Computed values

Calculations on the reaction MoOCl3* + H2 → MoHCl3(OH)* on amorphous SiO$_2$ surface of 4.1 OH/nm² carrying the O-MoOCl$_3$* product of the MoOCl$_4$ step O-H* + MoOCl$_4$ → O-MoOCl$_3$* + HCl (1.45 nm² supercell) with rev-vdW-DF2//r2SCAN+rVV10 (remark: not checked against measurements; one patch of a glass that a learned potential made; the slab has a lower form) yield a barrier height measured from the adsorbed state of 2.19 eV, an E$_{TS}$ relative to the separated reactants of 2.17 eV and a ΔE$_{rxn}$ (separated reactants → adsorbed products) of 1.14 eV.